DFT results

Calculations on tetragonal Zr2Ni2AlSb (space group No. 122) with r²SCAN shifted to the HSE06 gap yield a long-wavelength index of refraction of 4.51, an electronic part of the relative permittivity (εel) of 20.4, a real refractive index (589 nm) of 4.70, a birefringence in the long-wavelength limit of 0.008, a birefringence at 589 nm of 0.413 and an absorption threshold for vertical transitions at α = 1 μm⁻¹ of 0.77 eV.
Calculations on tetragonal K2RaSnPo4 (space group No. 121) with r²SCAN + SOC yield a SOC-corrected r2SCAN band gap of 0.46 eV.